## Hf3ZrCN3 (Immm)
PET-MAD-S 1.6 (machine-learned potential) results
lowest optical phonon at the zone centre (negative if imaginary): 131.2 cm⁻¹

## MgCd2HgS4 (P3m1)
PET-MAD-S 1.6+D3(BJ) (machine-learned potential) results
lowest optical phonon at the zone centre (negative if imaginary): 25.01 cm⁻¹
mean lattice thermal conductivity at 300 K: 2.971 W/(m K)
lattice thermal conductivity across the c axis at 300 K: 3.961 W/(m K)
lattice thermal conductivity along the c axis at 300 K: 0.991 W/(m K)
mean lattice thermal conductivity at 300 K with a single isotope of each element: 3.054 W/(m K)

## CaMgSe2 (P4/mmm)
PET-MAD-S 1.6 (machine-learned potential) results
lowest optical phonon at the zone centre (negative if imaginary): 77.18 cm⁻¹

## antiperovskite Sc3InN (Pm-3m)
r2SCAN results
lowest optical phonon at the zone centre (negative if imaginary): 153.5 cm⁻¹